Crystal, Space group, Case, Functional, Remark, Result
a-Al₂O₃/β-Ga₂O₃(2̄01), -, O atom (bonded to 3 Al at 1.75 to 1.99 Å; 2.7 Å from the defect's centre; 1.3 Å into the amorphous Al2O3 from the interface) at an O vacancy with added H (charge +1; 0.9 Å into the amorphous Al2O3 from the interface) in a stack, PBEsol ΔSCF on HSE06 geometries, atoms' shifts narrowly missed their lab check; one small model of the interface; the glass has partly ordered, O 1s binding energy shift with respect to the same atom without the defect 0.50 eV; initial-state term of ΔEB(O 1s) relative to the same atom in the defect-free model 0.51 eV; final-state contribution to the O 1s core-level shift relative to the same atom without the defect -0.01 eV
gaseous Hf(NMe2)4, -, name: tetrakis(dimethylamido)hafnium (TDMAH), G0W0@ωB97X-D3(BJ)//ωB97X-D3(BJ), not checked against measurements, "negative of the energy of occupied level 13 relative to vacuum, counted from the highest, degenerate levels grouped 22.6 eV; negative of the energy of occupied level 14 relative to vacuum, counted from the highest, degenerate levels grouped 26.8 eV; negative of the energy of occupied level 15 relative to vacuum, counted from the highest, degenerate levels grouped 39.1 eV"
cubic Y2O3, Ia-3, "interstitial O, net spin 1 μB at charge +1 and 0 μB at charge 0", HSE06 hybrid DFT, -, "ΔQ (+1/0) 3.84 amu^½ Å; max. atomic displacement, +1/0 0.47 Å"
hydroxylated m-ZrO₂(1̄11) slab with 4.5 bridge-bonded OH per nm² of surface, -, "surface O atom (bonded to 2 Zr, and to Zr of the adsorbate; 0.4 Å below the adsorbate-free surface's top heavy atom) beside the adsorbed product of the step (O)2Zr(NEtMe)2* + H2O → (O)2Zr(NEtMe)(OH)* + HNEtMe (earlier: Zr(NEtMe)4 binds at O-H and loses NEtMe as HNEtMe, then the grafted group loses NEtMe as HNEtMe to another O-H), coverage 0.75 per nm²", r2SCAN ΔSCF on r2SCAN+rVV10 geometries, "its lab check passed, but had no case like this; the product may have lower forms", "O 1s BE (vs. E_vac of the adsorbate-free surface, one-point calibration to experiment) 534.24 eV; EB(O 1s) − EB(substrate O 1s) -0.42 eV; O 1s XPS shift due to initial-state effects, measured from the substrate's own peak -0.50 eV; core-hole screening contribution to the O 1s BE shift relative to the substrate signal 0.08 eV"